Calculated properties

orthorhombic InY2Se (space group Cmcm, no. 63) by r²SCAN+rVV10 → Vzz(In) -8.34 ×10²¹ V/m², (Vxx − Vyy)/Vzz at the In site 0.49, magnitude of CQ(In) 156 MHz, highest nuclear quadrupole resonance frequency of indium 25.4 MHz, Vzz(Se) -7.12 ×10²¹ V/m², (Vxx − Vyy)/Vzz at the Se site 0.15
tetragonal Mn2ScYSi2 (space group P4mm, no. 99) by DFT-r2SCAN → Vzz(Y) -0.70 ×10²¹ V/m², (Vxx − Vyy)/Vzz at the Y site 0.00, Vzz(Sc) 0.08 ×10²¹ V/m², (Vxx − Vyy)/Vzz at the Sc site 0.00, magnitude of CQ(Sc) 0.409 MHz, highest nuclear quadrupole resonance frequency of scandium 0.088 MHz